When titanium replacing zirconium (Ti_{Zr}) in Zr₂Zn₃Al₃ [Pmmm, #47] (on 1 of 8 sublattice sites) is calculated with HSE06 hybrid DFT, the density of states within about 0.4 eV of the Fermi energy is 0.247 states/eV per atom.
We ran HSE12s on a neutral Ti vacancy in ZrTiCu2Si4 [P4mm] (32-atom cell) and found that its density of states within about 0.4 eV of the Fermi energy is 0.332 states/eV per atom.
When the neutral magnesium self-interstitial (Mgᵢ) in Mg₃AuN [Pm3̄m, #221] (40-atom supercell) is calculated with HISS (remark: doubtful), the density of states within about 0.4 eV of the Fermi energy is 0.256 states/eV per atom.
When hexagonal WN [P6̄m2, #187] is calculated with r2SCAN+rVV10, the density of states within about 0.4 eV of the Fermi energy is 0.500 states/eV per atom.
When iron replacing nickel (Fe_{Ni}) (site 2 of 2) in PtNi₂CuAl₄ [Pmmm, #47] (on 1 of 8 sublattice sites) is calculated with HSE12s, the density of states within about 0.4 eV of the Fermi energy is 0.239 states/eV per atom, the spin polarization P close to the Fermi level is -2.48 %, the net spin magnetization integrated over the cell is 2.631 μ_B and the maximum atom-resolved spin moment is 2.775 μ_B.
We ran r2SCAN meta-GGA on hafnium replacing scandium (Hf_{Sc}) in ScRhAu₂ [I4/mmm, #139] (on 1 of 9 sublattice sites) and found that its density of states within about 0.4 eV of the Fermi energy is 0.384 states/eV per atom.
We ran HSE06 hybrid DFT on A15 Nb₃Te and found that its density of states within about 0.4 eV of the Fermi energy is 0.411 states/eV per atom.
When Pd2Ga [P-1] is calculated with r2SCAN meta-GGA, the density of states within about 0.4 eV of the Fermi energy is 0.294 states/eV per atom.
We ran DFT (PBEsol) on tungsten replacing tantalum (W_{Ta}) in Ta₂Nb₄Si₅ [C2/c, #15] (on 1 of 8 sublattice sites) and found that its density of states within about 0.4 eV of the Fermi energy is 0.521 states/eV per atom.
When CaCo₃V₄O₁₂ [Im3̄, #204] is calculated with r2SCAN meta-GGA (remark: doubtful), the density of states within about 0.4 eV of the Fermi energy is 0.460 states/eV per atom and the spin polarization P close to the Fermi level is 80.53 %.
When a neutral Ag vacancy in HfPd2Ag [P4/mmm] (32-atom cell) is calculated with HSE06 hybrid DFT, the density of states within about 0.4 eV of the Fermi energy is 0.283 states/eV per atom.
We ran HSE06 hybrid DFT on Ti₂WCo₃Al₂Ge [Pm, #6] and found that its density of states within about 0.4 eV of the Fermi energy is 0.461 states/eV per atom.